crystal & system & theory & remark & initial-state O 1s core-level shift (CLS) from the mean O binding energy in the defect-free film [eV] & defect-induced initial-state shift in the O 1s binding energy of the same atom [eV] \\
\hline
InGaZnO$_{4}$ with an amorphous structure & O atom (bonded to 2 Ga and 1 Zn; 3.65 Å from the defect) at an O vacancy (charge 0; the missing O was bonded to 1 In and 2 Zn; nearest metals Zn at 1.9 Å, In at 1.9 Å, Zn at 2.3 Å, Ga at 2.8 Å and Ga at 3.0 Å) & r2SCAN & not checked against measurements; a learned potential made the glass; with the core hole its sign may differ & 0.16 & 0.04 \\